crystal; space group; case; functional; remark; energy of formation [eV]
KAgZrF₆; P312; neutral He interstitial (Heᵢ), 27 atoms per supercell, pure elements as reference; rMS-RPBEl; doubtful: it includes the strain energy of another functional's geometry; 0.20
MgAu₅Ag₂; C2/m; neutral vacancy on the Mg sublattice (V_Mg), 32 atoms per supercell, pure elements as reference; DFT (LDA); doubtful: it includes the strain energy of another functional's geometry; 3.05
Zr₃Pd₄Sb₄; I4̄2m; neutral vacancy on the Sb sublattice (V_Sb) (site 1 of 2), 33 atoms per supercell, pure elements as reference; PET-OMat-S (machine-learned potential); -; 3.66
Rh2Ga5; P-1; neutral B interstitial, 28-atom cell, Ga-rich; r2SCAN+SOC; doubtful: it includes the strain energy of another functional's geometry; 2.09
Al2Te2ClI; Cm; neutral Te vacancy (site 2 of 2), 36-atom cell, from the pure elements; r2SCAN+D4; -; 2.82
ZnAl₄GeN₆; Cm; neutral Zn-on-Al antisite defect (Zn_Al) (site 2 of 2), 36 atoms per supercell, pure elements as reference; WC; doubtful: it includes the strain energy of another functional's geometry; 4.34
BaPtZn₃; I4mm; neutral vacancy on the Zn sublattice (V_Zn) (4-fold site), 25 atoms per supercell, pure elements as reference; PET-OMAD-S (machine-learned potential); -; 0.83
Ga₆P₂AsSb₃; P1; neutral vacancy on the Ga sublattice (V_Ga) (site 3 of 6), 24 atoms per supercell, pure elements as reference; r2SCAN+SOC; doubtful: it includes the strain energy of another functional's geometry; 2.73
ScHfTaO₆; P4₂nm; neutral vacancy on the Sc sublattice (V_Sc), 36 atoms per supercell, pure elements as reference; DFT-HSE06; doubtful: it includes the strain energy of another functional's geometry; 16.20
ordered WS₀.₅SeTe₀.₅; P3m1; neutral Se-on-W antisite defect (Se_W) (next to 3 S and 3 Se), 24 atoms per supercell, pure elements as reference; optB88-vdW; doubtful: it includes the strain energy of another functional's geometry; 5.25
BaFeNiP₂; C2; neutral vacancy on the Ba sublattice (V_Ba), 30 atoms per supercell, pure elements as reference; DFT-PBEsol; -; 2.88
Hf₈C₃N₃S₂; P3̄m1; neutral vacancy on the C sublattice (V_C) (site 1 of 2), 48 atoms per supercell, pure elements as reference; DFT-PBEsol; doubtful; 1.31
MnAl5; P-62m; neutral O interstitial, 36-atom cell, Mn-rich; r2SCAN+rVV10; doubtful: the cells may be in different spin or electronic states, so their differences needn't come from the stated change; -3.30
Rb₂TeO₄; I4/mmm; neutral Ar interstitial (Arᵢ), 35 atoms per supercell, pure elements as reference; DFT-PBEsol; -; 2.94
ZrTiCu2Si4; P4mm; neutral Si interstitial, 32-atom cell, from the pure elements; DFT (LDA); doubtful: it includes the strain energy of another functional's geometry; 0.62
MgAuCu₂; P4/mmm; neutral Mg-on-Au antisite defect (Mg_Au), 32 atoms per supercell, pure elements as reference; AM05; doubtful: it includes the strain energy of another functional's geometry; 0.87
InSn₃Te₄; P4/mmm; neutral vacancy on the Te sublattice (V_Te) (next to 6 Sn), 32 atoms per supercell, pure elements as reference; MACE-MPA-0 (machine-learned potential); doubtful; 1.56
ordered In₀.₆₂₅Ga₀.₃₇₅N; Pm; neutral Ga-on-In antisite defect (Ga_In) (site 3 of 5), 32 atoms per supercell, pure elements as reference; r2SCAN+D3(BJ)-ATM; -; -0.71
TaNb₂W₂Mo; Amm2; neutral vacancy on the Nb sublattice (V_Nb) (14-fold site), 24 atoms per supercell, pure elements as reference; DFT-r2SCAN; -; 3.52
K₃H₂GeNO₃; P1̄; neutral vacancy on the H sublattice (V_H) (site 2 of 2), 40 atoms per supercell, pure elements as reference; PET-OMat-S (machine-learned potential); -; 2.26
Li₃LaAt₆; C2; neutral vacancy on the Li sublattice (V_Li) (site 3 of 3), 30 atoms per supercell, pure elements as reference; DFT-r2SCAN; -; 3.07
ordered Mg₀.₄Cd₀.₂Zn₀.₄O; C2; neutral vacancy on the Zn sublattice (V_Zn), 30 atoms per supercell, pure elements as reference; r2SCAN+D3(BJ)-ATM; -; 6.76
RbAuCdS₂; Pcca; neutral Au-on-Cd antisite defect (Au_Cd), 40 atoms per supercell, pure elements as reference; r2SCAN+D3(BJ); -; 2.20
Ca2Ga7Ge; P-4m2; neutral Ga vacancy (site 1 of 5), 30-atom cell, from the pure elements; DFT-PBEsol; doubtful; 0.51
CuZnF₅; C2/c; neutral vacancy on the F sublattice (V_F) (site 3 of 3), 28 atoms per supercell, pure elements as reference; r2SCAN+D4; "not the ground state; doubtful: it includes the strain energy of another functional's geometry"; 1.79
Li₄RuH₆; R3̄c; neutral O interstitial (Oᵢ), 44 atoms per supercell, pure elements as reference; DFT-PBEsol; -; -2.46
Mg₂CuAs₂O₈; P1̄; neutral vacancy on the O sublattice (V_O) (site 4 of 4), 26 atoms per supercell, pure elements as reference; DFT-r2SCAN; -; 3.16
YNbNi₂Sn₂; R3m; neutral Sn self-interstitial (Snᵢ), 24 atoms per supercell, pure elements as reference; DFT-PBEsol; -; 2.35
ordered PtS₁.₅Se₀.₅; P3m1; neutral vacancy on the Pt sublattice (V_Pt) (site 2 of 4), 36 atoms per supercell, pure elements as reference; r2SCAN+SOC; doubtful: it includes the strain energy of another functional's geometry; 3.93
CaTcF₆; Fm3̄m; neutral vacancy on the Ca sublattice (V_Ca), 32 atoms per supercell, pure elements as reference; mBEEF; doubtful: it includes the strain energy of another functional's geometry; 7.61
CaYAu₂Ga₄; Amm2; neutral Au-on-Ca antisite defect (Au_Ca), 32 atoms per supercell, pure elements as reference; BEEF-vdW; doubtful: it includes the strain energy of another functional's geometry; 1.97
Ti₄AgAl₅; P4/mmm; neutral vacancy on the Ti sublattice (V_Ti) (site 2 of 2), 40 atoms per supercell, pure elements as reference; DFT (LDA); doubtful: it includes the strain energy of another functional's geometry; 1.98